First-principles data

## BaRh2Bi2 (space group Fddd)
r2SCAN+rVV10 results
ω_p: 2.12 eV
RMS Fermi velocity: 2.53 ×10⁵ m/s
figure of merit ρ_0λ: 30.5 ×10⁻¹⁶ Ω m²
smallest intraband plasma frequency: 1.93 eV
ω_p,max: 2.39 eV
ρλ product along the best axis: 22.7 ×10⁻¹⁶ Ω m²

## LaYMo2Si2C (space group Cm)
DFT-r2SCAN results
(ρλ)_max (worst transport axis): 81.6 ×10⁻¹⁶ Ω m²

## Cs2CeSe2Cl2 (space group I4/mmm)
r2SCAN+rVV10 results
energy above the convex hull: 97 meV/atom
E_coh per atom: 4.05 eV/atom
calculated density: 3.96 g/cc

## Fe4Co3 (space group R-3m)
DFT-r2SCAN results
N_3d(E_F) of Fe in states/(eV·Fe atom): 0.34
N_3d(E_F) of Co in states/(eV·Co atom): 0.43

## Ba6AsSe2I3 (space group C2/m)
r2SCAN+rVV10 results
5p-projected electron count per Ba site in the occupied bands: 6.0
occupied Ba 5p band center relative to the Fermi level: -14.85 eV
4s-projected electron count per As site in the occupied bands: 1.8
occupied As 4s band center relative to the Fermi level: -10.17 eV
4p-projected electron count per As site in the occupied bands: 5.0
occupied As 4p band center relative to the Fermi level: -2.26 eV

## titanium monoaluminide (space group Pnma)
DFT-r2SCAN results
Ti-site V_zz: -2.95 ×10²¹ V/m²
η of the EFG at Ti: 0.04
Ti quadrupolar coupling constant C_Q (absolute value): 17.6 MHz
max. NQR freq. (Ti): 3.78 MHz
Al-site V_zz: 1.44 ×10²¹ V/m²
η of the EFG at Al: 0.45

## SrFeF6 (space group P-1)
r2SCAN+U results
C45: -2.0 GPa
C46: 9.8 GPa
C56: 12.2 GPa

## Ti3Pd12Zn (space group P4/mmm)
DFT-r2SCAN results
interband imaginary permittivity ε″ at 3 eV: 27
interband imaginary permittivity ε″ at 5 eV: 6.2